| crystal | space group | method | result |
|---|---|---|---|
| Sr2AlTaO6 | P4/mmm | DFT-r2SCAN | calculated energy band gap 1.42 eV |
| Cd₄Mg₂SeS₅ | P3m1, no. 156 | GLLB-SC | electron effective mass m* 0.21 mₑ |